First-principles data

| crystal | symmetry | system | theory | result |
|---|---|---|---|---|
| Cs2Ta2Se3S3 | P3m1 | 1 + 1 superlattice | DFT (PBEsol) | formation energy per atom -1.07 eV/atom |
| Co4 Sn2 Ti1 V1 | No. 123 | 1 + 1 superlattice | DFT (PBEsol) | mass density 8.930 g cm⁻³; nearest-neighbor distance averaged over all atoms 2.580 angstrom; unit cell dimension a 4.213 angstrom; unit-cell edge length c 5.993 angstrom; average distance from Ti to its 8 nearest neighbors 2.594 angstrom; average distance from V to its 8 nearest neighbors 2.575 angstrom |